Ir(CH2CHCH2)(CO)3 on Ir(211) with 5.5 preadsorbed H atoms per nm², 1.82 nm² cell
functional: r2SCAN+rVV10//rev-vdW-DF2
remark: the same calculation in rev-vdW-DF2 missed its lab check on clean surfaces; an adsorbed state may be short-lived; it may split as it lands
E_ads (negative if bound): -3.69 eV
shift in adsorption energy vs. the clean surface (positive if weaker): 1.02 eV

amorphous In-Ga-O with In:Ga = 2:1, Ga atom (bonded to 4 O; 3.93 Å from the defect) at an O vacancy (charge +2; the missing O was bonded to 3 In and 1 Ga; nearest metals Ga at 1.8 Å, In at 2.1 Å, In at 2.1 Å, In at 2.6 Å and Ga at 3.8 Å)
functional: HSE06 on r2SCAN geometries
remark: such values missed their lab check; a learned potential made the glass; includes a lasting rearrangement of the glass
NQCC C_Q for Ga-71: 27.7 MHz

baddeleyite (zirconium dioxide), technetium on the zirconium site, net spin 0 μB at charge +3 and 1 μB at charge +2
functional: HISS
remark: the host also self-traps holes; such barriers missed their lab check, and real ones can be far lower
classical hole trapping barrier from configuration-coordinate potential energy curves, defect charge +2 before capture: 0.01 eV
Marcus hole-capture barrier, q = +2: 0.02 eV

a-InGaZnO (In:Ga:Zn = 1:4:1), O atom (neighbours Ga at 1.96 Å (which has 4 O), Ga at 1.96 Å (4 O), In at 2.19 Å (5 O), Zn at 2.21 Å (5 O); 3.25 Å from the defect) at interstitial H (charge -1; as H on metal; nearest metals In at 1.8 Å, In at 3.0 Å, Ga at 3.1 Å, Ga at 3.2 Å and Ga at 3.2 Å)
functional: LAK ΔSCF on r2SCAN geometries
remark: not checked against measurements; a learned potential made the glass; usually not the lowest form at this charge; includes a lasting rearrangement of the glass; without the cell's charged background, about 0.2 eV higher per unit of positive charge
EB(O 1s) − ⟨EB(O 1s, defect-free film)⟩: 0.17 eV

AlH(CH3) on Al/Sc-terminated Al3Sc(111) in the presence of preadsorbed CH3 (8.6 × 10¹⁴ cm⁻²), 1.16 nm² cell
functional: rev-vdW-DF2
remark: the layer rearranges into a higher form than its reference, and a lower one may exist
nearest-neighbour distance from adsorbate Al to surface Al: 2.57 Å
minimum adsorbate–surface Al–Sc distance: 2.72 Å
minimum adsorbate–surface H–Sc distance: 1.99 Å
internal Al-C bond length of the adsorbate: 1.97 Å
internal C-H bond length of the adsorbate: 1.10 Å
internal Al-H bond length of the adsorbate: 1.67 Å

AlH2(iPr-amd) adsorbed on Al-terminated Ni2Al3(10-11), iPr-amd: N,N'-diisopropylacetamidinate
functional: rev-vdW-DF2
internal Al-N bond length of the adsorbate: 1.92 Å
longest C–N bond in the adsorbed species: 1.58 Å
longest Al–H bond in the adsorbed species: 1.64 Å

reaction Ti(CH3)Cl3* + H* → TiCl3* + CH4* on Al-terminated γ-TiAl(110) precovered with 8.8 H per nm², 1.37 nm² cell
functional: rev-vdW-DF2
remark: this method missed its lab check on clean surfaces' barriers
activation energy relative to the separately adsorbed reactants: 0.89 eV
change in transition-state energy from the clean surface, with both energies relative to the gas: -0.26 eV

OH-terminated m-HfO2(001) (7.6 bridging OH nm⁻²), Zn atom (in C2H5Zn; bonded to C, and to 3 O of the surface) of the adsorbed product of the step O-H* + ZnEt2 → O-ZnEt* + C2H6, coverage 0.95 per nm²
functional: PBEsol ΔSCF on r2SCAN+rVV10 geometries
remark: not checked against measurements; the product may have lower forms
chemical shift of the Zn 2p3/2 binding energy relative to Zn bonded to 2 C in gaseous ZnEt2: -2.08 eV

the gas-phase ligand exchange MoO2Cl2 + GeH4 → MoH(O)2Cl + GeH3Cl
functional: PBE0-D3(BJ)//ωB97X-D3(BJ)
remark: not checked against measurements
ΔrH(298 K): 64.7 kJ/mol

bare Mo(110), band of the Si-H stretch of SiH bonded to four Mo (one mode per cell) at the reacting site after the step SiH2Cl* → SiH2* + Cl* (earlier: SiH2Cl2 dissociates at its bond to Cl), 1.1 nm² cell
functional: r2SCAN+rVV10
remark: such values missed their lab check in r2SCAN+rVV10; the product may have lower forms
wave number (harmonic): 2178 cm⁻¹
band position with Morse anharmonic correction: 2098 cm⁻¹
ω_harm (D in place of H): 1568 cm⁻¹

w-Al0.67Sc0.33N(0001) capacitor (Pt(111) electrodes, shorted, V = 0), 8 cation planes thick, ordered alloy with zigzag chains of the rarer cation, fcc Pt strained to fit the film, single domain, with 1/3 O added for each outermost cation at its top interface
functional: RPBE on r2SCAN+rVV10 geometries
remark: not checked against measurements; an interface reacted; such voltages were far off in lab checks, mostly with the wrong sign
V_built-in (top-electrode minus bottom-electrode electron barrier, zero electric displacement): -0.65 V

Ru(cyclo[CH2CHCHCHCHCH])/Ru(10-15) with a preadsorbed O coverage of 13.3 atoms nm⁻², 1.35 nm² cell
functional: RPBE//rev-vdW-DF2
remark: the same calculation in rev-vdW-DF2 missed its lab check on clean surfaces; the search may have missed a lower arrangement of the layer
formation energy referenced to solid Ru and gas-phase CH4 and H2: 7.92 eV

amorphous In-Ga-Zn oxide (In:Ga:Zn = 2:1:2), O atom (bonded to 2 In and 2 Zn at 1.93 to 2.25 Å), defect-free, quenched sample 6
functional: HSE06 on r2SCAN geometries
remark: such values missed their lab check; a learned potential made the glass
nuclear quadrupole coupling constant C_Q of ¹⁷O: 2.15 MHz

entrance-channel complex of the gas-phase MoO(NH2)3Cl + NH3 → MoO(NH2)4 + HCl protolysis, singlet
functional: PBE0-D3(BJ)//ωB97X-D3(BJ)
remark: not checked against measurements
enthalpy minus the summed enthalpies of the isolated reactants, all at 298 K: -32.7 kJ/mol

beta-silicon nitride (P63/m, #176), pair made of a silicon-on-nitrogen antisite and titanium on the silicon site, charge +2, Cs symmetry, local vibrational mode: the highest of 2, mainly a stretch of N-Si
functional: r²SCAN
remark: the ground state's spin is unsure; may lie within the host's longitudinal optical band
change in harmonic wavenumber when the defect's silicon-28 atom is replaced by silicon-30: -4.5 cm⁻¹

gas-phase ligand-exchange reaction Rh(acac)(1,5-cod) + BCl3 → Rh(1,5-cod)Cl + BCl2OC(CH3)(CHC(CH3)(O)), acac: acetylacetonate, cod: 1,5-cyclooctadiene
functional: ωB97X-D3(BJ)
r(Rh–Cl) for the bond formed in the first product: 2.27 Å
Mayer bond order between the newly bonded Rh and Cl atoms in the first product: 0.83
Hirshfeld stockholder charge on the first product's rhodium atom: 0.36 e
B-O bond length in the second product (bond formed by the reaction): 1.50 Å
B-O Mayer BO (bond formed, product 2): 1.82
partial atomic charge of boron in the second product (Hirshfeld method): 0.14 e

elementary step CH3N* + * → CH2N* + H* on NiAl(100) with Al termination
functional: optB88-vdW//rev-vdW-DF2
remark: the same calculation in rev-vdW-DF2 missed its lab check
activation energy (Ea) relative to the adsorbed reactant state: 0.41 eV

H2O2 attack on the Ge-O bond of Ge(OH)3-OH in water, with the O-O bond of H2O2 kept intact, 3 further explicit waters, etchant at 1 mol/L, associative path
functional: ωB97M-V/SMD//B3LYP-D4
remark: this method missed its lab check
electronic energy ΔE of transition state 1 (hydrogen transfer and Ge–O bond formation) referenced to the free reactants: -10.7 kJ/mol
electronic energy ΔE of the third reaction intermediate (adduct) measured from the separated reactants: -27.0 kJ/mol

wurtzite beryllium oxide (P63mc, #186), iridium on the beryllium site
functional: HSE06
remark: spin-orbit coupling matters here, and is left out; less sure for a partly filled d or f shell; an unsure finite-size correction; the host's gap may be too narrow
charge-state transition level (5-/3-) referenced to the VBM: 8.32 eV
charge-state transition level (5-/3-) under the CBM: 1.25 eV

HfSiO4/Si(001) interface, O atom (bonded to 2 Si at 1.67 to 1.68 Å with an angle of 139°; 1.7 Å from the defect's centre; at the interface) at a Si dangling bond (backed by two Si and one O) (charge 0; spin moment 1 μB; 0.7 Å into the Si from the interface) in a stack
functional: r2SCAN ΔSCF on HSE06 geometries
remark: atoms' shifts narrowly missed their lab check; one small model of the interface; the mean of any spin-split line
O 1s chemical shift from the average binding energy in the bulk-like region of the amorphous HfSiO4 in the absence of the defect: -0.11 eV

the aqueous oxidation of the Si-H bond of Si(OSiH3)(SiH3)2-H (a cluster model of silicon's native oxide) by ClO⁻, 3 further explicit waters, etchant at 1 mol/L, multistep oxidation
functional: ωB97M-V/SMD//B3LYP-D4
remark: this method missed its lab check; no saddle was found, so a constrained structure stands in for it; in ωB97M-V/SMD it lies below a neighboring minimum, so is no barrier from that side
ΔG‡(TS1) vs. separated reactants (Si–O formation, 25 °C): 22.7 kJ/mol

uncovered (111) face of In2O3 in its bixbyite form, surface In atom (bonded to 5 O, and to I of the adsorbate; 0.8 Å below the adsorbate-free surface's top heavy atom) beside reacted SiH2I2 (split into H2ISi (on O) and I (on In)), coverage 0.56 per nm²
functional: PBEsol ΔSCF on r2SCAN+rVV10 geometries
remark: its lab check passed, but had no case like this; other products may be lower
indium 3d5/2 core-electron binding energy shift (ΔCEBE) from the same level in the substrate: -0.12 eV

Hf (hafnium) (P63/mmc, #194), interstitial rhodium atom
functional: RPBE on r2SCAN geometries
remark: not checked against measurements
heat of solution of Rh from bulk rhodium: 1.10 eV

ML WSe2, one impact of a neutral 50 eV Ar atom, incident along the normal, on a line that passes 1.12 Å from Se at the top and 1.16 Å from W 1.7 Å below the top, slab at 0 K, at the moment of the greatest force on the projectile
functional: r2SCAN+rVV10 on r2SCAN geometries
remark: not checked against measurements; one trajectory, not a mean
E_pot relative to the resting slab plus the isolated projectile: 19.76 eV

beta-gallium(III) oxide, rhodium on the gallium site, charge +1, spin 1/2, on the Ga site with 6 O at a mean 2.00 Å, about Cs symmetry, nucleus: Ga with 6 O at 1.92 to 2.10 Å, 3.08 Å from the atom with the most spin, mean of 2 alike
functional: DD-PBE0 on HSE06 geometries
CQ(⁶⁹Ga): 12.6 MHz
spin-up minus spin-down electron count in the atom's Voronoi cell: -0.001 electrons

rock-salt magnesium oxide, silver on the magnesium site, charge +1, spin 1, about Oh symmetry, nucleus: O with 5 Mg at 2.11 to 2.13 Å and 1 Ag at 2.15 Å, 2.15 Å from the atom with the most spin, mean of 6 alike
functional: HSE06
¹⁷O isotropic hyperfine coupling constant: -26.1 MHz
axial component of the ¹⁷O hyperfine tensor, (A∥ − A_iso)/2: -16.7 MHz
eQV_zz/h at the ¹⁷O nucleus: -4.70 MHz
EFG asymmetry parameter η: 0.00
spin-up minus spin-down electron count in the atom's Voronoi cell: 0.189 electrons
s-orbital spin population in the atom's PAW sphere: 0.008 electrons

the aqueous conversion of [Ge(HPO4)(H2PO4)(OH)3(H2O)]²⁻ (octahedral, singlet, ligand bound by 2 phosphoryl O, protonated at phosphoryl O ×3) to [Ge(HPO4)(H2PO4)(OH)3]²⁻ (trigonal bipyramidal, singlet, ligand bound by 2 phosphoryl O, protonated at phosphoryl O ×3), balanced by liquid water; ligand, in any protonation state: phosphate
functional: ωB97M-V/SMD//B3LYP-D4 with 12 explicit outer waters and a learned potential's vibrations
remark: not checked against measurements; unsure by about 10 kJ/mol
standard Gibbs free energy change at 25 °C: 10.0 kJ/mol

alpha-quartz silica (P3221, #154), pair made of gallium on the silicon site and sulfur on the oxygen site, charge 0, spin 1/2, about C1 symmetry, nucleus: S with 1 Si at 2.12 Å and 1 Ga at 2.34 Å, part of the defect and with the most spin
functional: DD-PBE0 on HSE06 geometries
remark: the isotropic part lacks core polarization
³³S hfcc a_iso: 27.0 MHz
b(³³S) [A∥ = a + 2b]: 85.2 MHz

regular O atom near the interface of SiO2 on 4H-SiC(1-100), 1.3 Å into the amorphous SiO2 from interface 2, total charge +1, reaction: H in a bond of the channel → H on the interface's O
functional: r2SCAN + transition-state theory with a kT/h prefactor
remark: one path at one site in one model; the bonds that change differ from those named; not checked against measurements
log10 of the ZPE-corrected forward rate constant in s⁻¹ at 125 °C: 2.6
log10 of the ZPE-corrected forward rate constant in s⁻¹ at 400 °C: 7.0
log10 of the reverse-reaction rate per second with zero-point vibrational energy correction, 125 °C: -6.4
log10 of the reverse-reaction rate per second with zero-point vibrational energy correction, 400 °C: 1.7

hydroxylated α-Al2O3(0001) (15.3 bridging OH/nm²), Si atom (in a molecule with no bond to the surface; bonded to H and 3 N) of intact adsorbed SiH(NMe2)3, coverage 0.73 per nm²
functional: PBEsol ΔSCF on r2SCAN+rVV10 geometries
remark: not checked against measurements
Si 2p3/2 XPS binding-energy shift relative to Si bonded to H and 3 N in SiH(NMe2)3 vapour: -0.81 eV

O vacancy capturing one H in amorphous In-Sc-O (In:Sc = 5:1)
functional: HSE06
remark: a learned potential made the glass; not checked against measurements; in r2SCAN it would probably ionise first at some sites
standard deviation across sites of the minimum activation energy for a single hop of H from a metal to a hydroxyl, in the +1 charge state: 0.30 eV

surface dissociation step CH3CH(CH3)N* + * → CH3CH(CH2)N* + H* on Co/Si-terminated CoSi2(110)
functional: RPBE//rev-vdW-DF2
activation energy (Ea) relative to the adsorbed reactant state: 1.32 eV